Ni8CrGe7Te8O48 (C2) by r²SCAN+U => ΔHf -1.4 eV atom⁻¹
Zr3Ta6PbSnC7 (P3m1) by r²SCAN => ΔHf -0.7 eV atom⁻¹
Ti36SnSi17N18 (P-6m2) by GGA-PBEsol => ΔHf -1.4 eV atom⁻¹
κ-Co3AlC (Pm-3m) by r²SCAN => ΔHf -0.1 eV atom⁻¹
Mo8TcBi (Cmcm), no spin by r²SCAN+rVV10 => ΔHf 0.0 eV atom⁻¹
Nd3Si6N11 (P4bm) by r²SCAN => ΔHf -1.5 eV atom⁻¹
Ti9W2O24 (C222) by r²SCAN+U => ΔHf -3.0 eV atom⁻¹
AlGeTe (P-3m1) by r²SCAN+D4 => ΔHf -0.3 eV atom⁻¹
RaLa9Ge2S8 (P4/nmm) by r²SCAN => ΔHf -2.1 eV atom⁻¹
Mo2CoGa3 (P4132) by LDA => ΔHf -0.2 eV atom⁻¹
wurtzite silicon carbide by r²SCAN+rVV10 => ΔHf -0.3 eV atom⁻¹; vs lab value: SiC (cubic, beta, F-43m): formation enthalpy = -0.338 eV/atom (298.15 K)
delafossite AgFeO2 (R-3m) by r²SCAN+U => ΔHf -1.2 eV atom⁻¹
TeO2 (P41212) by r²SCAN+rVV10 => ΔHf -1.0 eV atom⁻¹; vs lab value: TeO2 (orthorhombic, Pbca): formation enthalpy = -323 kJ/mol, or -1.12 eV/atom
CaAg9Au17 (Imm2) by r²SCAN => ΔHf -0.1 eV atom⁻¹
IrPt3Cu2In2 (Fmmm) by r²SCAN => ΔHf -0.3 eV atom⁻¹
Sc3ZrC3 (I4132) by r²SCAN => ΔHf -0.7 eV atom⁻¹